Formula, Symmetry, Functional, Result
AgTeSe2, P4/mmm, r2SCAN+rVV10, Ag-site Vzz 0.96 ×10²¹ V/m²; ηQ(Ag) 0.00
Ba2SbTe5, I4mm, r2SCAN+rVV10, Ba-site Vzz 1.41 ×10²¹ V/m²; ηQ(Ba) 0.78; magnitude of e²qQ/h at the Ba site 8.05 MHz; highest nuclear quadrupole resonance frequency of barium 4.42 MHz; Sb-site Vzz 15.3 ×10²¹ V/m²; ηQ(Sb) 0.00